Calculated properties

| Compound | Space group | Case | Functional | Remark | Relative energy vs. the P3m1 ordering with 60% heteroatomic pairs [meV/atom] |
|---|---|---|---|---|---|
| PtSSe | P3m1 | P3m1 atomic arrangement with 40% mixed pairs | r2SCAN | doubtful: it includes the strain energy of another functional's geometry | 1.690 |